Calculated properties

## tetragonal Sr3CaZn2 [P4mm]
r²SCAN results
net spin moment: 0.00 μB per atom

## monoclinic Cs3Np2O7 [P21/m]
r²SCAN results
net spin moment: 0.00 μB per atom

## hexagonal VTe2 [P63/mmc]
r²SCAN+rVV10 results
net spin moment: 0.03 μB per atom

## hexagonal Ba5As3 [P63/mcm]
r²SCAN+rVV10 results
net spin moment: 0.00 μB per atom

## NiAu4 [C2/m]
r²SCAN results
net spin moment: 0.00 μB per atom

## triclinic BaAlCr2O8 [P1]
r²SCAN+U results
net spin moment: 0.08 μB per atom

## trigonal Sc3AuCN [P-3m1]
r²SCAN results
net spin moment: 0.00 μB per atom

## triclinic Sr13Ca2 [P-1]
r²SCAN results
net spin moment: 0.02 μB per atom

## hexagonal Ba2CuZn [P63/mmc]
r²SCAN+rVV10 results
net spin moment: 0.00 μB per atom

## cubic pyrochlore Cd2Re2O7
vdW-DF-cx results
net spin moment: 0.00 μB per atom

## monoclinic CrON [C2/m]
r²SCAN results
net spin moment: 0.00 μB per atom

## monoclinic Sr6GeN2 [C2/m]
r²SCAN+rVV10 results
net spin moment: 0.00 μB per atom

## triclinic Ag4MnCl7 [P1]
r²SCAN+U results
net spin moment: 0.00 μB per atom

## monoclinic Ti2Pd4In3 [C2/m]
r²SCAN results
net spin moment: 0.11 μB per atom

## monoclinic BiCrS2 [P2/c]
r²SCAN results
net spin moment: 0.00 μB per atom

## Sr6AsP2 [Pnnm]
r²SCAN+rVV10 results
net spin moment: 0.00 μB per atom

## Ce2PH2Cl [P-3m1]
r²SCAN results
net spin moment: 0.00 μB per atom

## Sr3Mg2 [R-3c]
r²SCAN results
net spin moment: 0.00 μB per atom

## CeGeOS2 [P21/m]
r²SCAN results
net spin moment: 0.00 μB per atom

## monoclinic Ba6IrN [C2/m]
r²SCAN+rVV10 results
net spin moment: 0.00 μB per atom

## triclinic Sr2AgF6 [P-1]
r²SCAN results
net spin moment: 0.00 μB per atom

## K2NaNp2O7 [Cmc21]
r²SCAN results
net spin moment: 0.00 μB per atom

## triclinic C14H16CoO9 [P-1]
r²SCAN+rVV10 results
net spin moment: 0.00 μB per atom

## orthorhombic Ca6Al2Sn [Immm]
r²SCAN results
net spin moment: 0.00 μB per atom